Simulation summary

Calculations on the reaction O-H* + SiCl4 + NH3 → O-SiCl3* + NH3·HCl (first ligand exchange) on OH-terminated α-cristobalite SiO2(101) with 4.9 OH nm⁻² as single silanols (simulation box cross-sectional area: 1.63 nm2) with HSE06-D3(BJ)//r²SCAN+rVV10 with a ωB97M-V cluster correction (remark: not checked against measurements) yield a co-adsorption energy, both molecules, before reaction (negative = bound) of -1.17 eV and a relative energy of the adsorbed product state before desorption (separated reactants = 0) of -2.22 eV.

Calculations on the etch step (*N)2(*NH)SiF + HF(g) + H2O(g) → (*N)2SiF2···*NH2 + H2O(g) (HF adding across the Si-N back bond (to *NH), with H2O as the proton's relay; biaxially strained by +4%) on β-Si3N4(0001) with NH2 and NH coverages of 6.0 and 6.0 nm⁻² (simulation box with 1.62 nm² in-plane area) with HSE06-D3(BJ)//r²SCAN+rVV10 with a ωB97M-V cluster correction (remark: not checked against measurements) yield an energy of co-adsorption of both molecules prior to reaction (exothermic negative) of -1.30 eV.